First-principles data

## ZrSn2(010) (space group Fddd), 7.3 Å slab
PBE results
surface energy per unit area: 1.00 J m⁻²

## HfO2(101) (space group P42/nmc), 11.9 Å slab
LDA results
surface energy per unit area: 1.41 J m⁻²

## Hf3CN2 (space group Immm), (001) surface, 19.3 Å film
r2SCAN results
E_vac − EF: 2.72 eV

## Ga5PAs2Sb2(100) (space group Imm2), 6.3 Å slab
r2SCAN results
remark: doubtful: it includes the strain energy of another functional's geometry
surface energy per unit area: 0.67 J m⁻²

## ScCd3 (space group P63/mmc), (0001) surface, 7.2 Å film
r2SCAN results
remark: doubtful
E_vac − EF: 4.05 eV

## cubic Ag2O(111) (space group Pn-3m), 5.4 Å slab
LDA results
electron affinity (EA): 5.10 eV

## Hf4ZrSe9Te (space group P3m1), neutral Se-site vacancy (site 5 of 9), 45-atom simulation cell
PBEsol results
remark: doubtful
near-Fermi-level density of states (DOS, window half-width ≈ 0.4 eV): 0.230 states/eV per atom

## SiGe (space group Pm)
HSE06 results
theoretical maximum bandgap in the neighbourhood of the Fermi energy: 0.923 eV
theoretical energy gap between occupied and unoccupied states: 0.923 eV
measured: Si0.5Ge0.5 (alloy, amorphous): optical gap 1.43 eV (film, hydrogenated a-Si,Ge:H, about 50 at.% Ge, magnetron sputtered, Tauc plot)

## NaTaO3(11-20) (space group R3c), 5.5 Å slab
PBEsol results
electron affinity (EA): 1.89 eV

## CsCl-type AlIr
r2SCAN results
a-axis length: 2.994 Å
measured: a = 2.987 Å (B2, Ir-rich, nominal 49 at.% Al, powder metallurgy alloy, XRD)

## Cs2HgTe2 (space group Pbam)
PBEsol results
ρ: 5.126 g/cm3
average nearest-neighbor distance ⟨dNN⟩: 3.116 Å
a-axis length: 8.698 Å
b: 10.64 Å
lattice parameter c: 5.052 Å
average Te nearest-neighbor distance: 2.612 Å

## H2Al2S3O, sheet
r²SCAN+D3(BJ)-ATM results
remark: doubtful
ionisation energy: 5.10 eV

## W3MoSi8 (space group Pmmm), neutral W vacancy (site 2 of 2), 24-atom cell, from the pure elements
PBE results
formation enthalpy: 3.15 eV

## InGaAlN3 (space group P21), (001) surface, 9.8 Å film
PBEsol results
theoretical Eg (direct): 1.613 eV

## Hf3Zr (space group P-6m2)
PBE results
ΔEf: 0.00 eV atom⁻¹

## B2Te5(100) (space group I4/m), 16.0 Å slab
r²SCAN+D3(BJ)-ATM+SOC results
remark: doubtful: it includes the strain energy of another functional's geometry
surface energy per unit area: 0.32 J m⁻²